DFT results

- methylated amorphous SiO2 (a model of SiOCH), with 2.8 Si-CH3 and 1.4 OH per nm², carrying the product of O-H* + MoOF4 → O-MoOF3* + HF, reaction MoOF3* + H2 → MoHOF2* + HF, 1.45 nm² cell, gas at 10 Pa: transition-state theory on rev-vdW-DF2//r2SCAN+rVV10 (remark: not checked against measurements; one patch of a glass that a learned potential made; the reference surface relaxed to a lower form; the slab may have a lower form) E_a(from adsorbed state, 250 °C) in the Arrhenius rate law 1.49 eV, log k (base 10, k in s⁻¹) for the surface reaction from the adsorbed state at 250 °C -3.1, log10(k_rev/s⁻¹) at 250 °C 6.3, Arrhenius activation energy for desorption of the gaseous product at 250 °C 0.48 eV, log10 k in s⁻¹ for the product desorption step at 250 °C 11.0, log10 of the reactive sticking coefficient at 250 °C -16.8
- clean TiN(100), reaction [C4H10O3P]* + Ru(tmm)(CO)3 → [C4H10O3P]Ru(tmm)(CO)2* + CO (Ru(tmm)(CO)3 = tricarbonyl(trimethylenemethane)ruthenium) at a full inhibitor layer of butylphosphonic acid (bound by BuPO3H2 → PC4H10O3* + ½ H2; 5.6 per nm²), 1.78 nm² cell, gas at 10 Pa: transition-state theory on optB88-vdW//r2SCAN+rVV10 (remark: not checked against measurements; from a constrained structure, not a true saddle; its electronic state is in doubt; with estimated vibrations) E_a(from adsorbed state, 250 °C) in the Arrhenius rate law 9.24 eV, log k (base 10, k in s⁻¹) for the surface reaction from the adsorbed state at 250 °C -77.8